Calculated properties

When ScPt2Ge [Cmcm] is calculated with r2SCAN, the elastic constant (C44) is 64.7 GPa, the elastic constant (C55) is 76.7 GPa and the elastic constant (C66) is 83.9 GPa.